Calculated properties

Crystal & Case & Method & Number of antimony vacancies remaining & Number of tellurium vacancies remaining & Number of displaced atoms remaining (interstitial, off-site or antisite) & Number of replacement atoms (excluding antisites) & Final PKA distance d_final from its starting site [Å] \\
\hline
Sb2Te3 & lattice Sb atom given an initial recoil energy, tetradymite structure, bonded to 6 Te, 140-atom cell at 0 K, at r2SCAN+rVV10's lattice, kicked along [-1 0.39 0.61 0.14], 19° from pointing at a bonded neighbour, on a line that passes 1.0 Å from the Te atom 2.8 Å ahead, one trajectory after a recoil of 20.6 eV & r2SCAN molecular dynamics & 0.00 & 0.00 & 2 & 0.00 & 3.1 \\